Formula & Space group & Theory & Result & measured \\
\hline
Be₇Mn₅ & P-3m1 & DFT-r2SCAN & V/N 9.9 Å³ per atom & - \\
HgBiO₂Br & Pbcn & r2SCAN+D4 & crystallographic density D_x 8.53 g cm⁻³; energy above the convex hull of competing phases 31 meV/atom & - \\
RhLaSr & P-3m1 & DFT-PBE & crystallographic density D_x 4.73 g cm⁻³; energy above the convex hull of competing phases 148 meV/atom; cohesion energy 4.18 eV/atom; density of states at the Fermi level 1.10 per eV per atom & - \\
ferric arsenate & Cmcm & r2SCANh & computed minimum vertical gap between the valence and conduction bands 2.98 eV; crystallographic density D_x 4.66 g cm⁻³ & FeAsO4 (monoclinic, P21/c): density 4.32 g/cm³ (single crystal, specific gravity) \\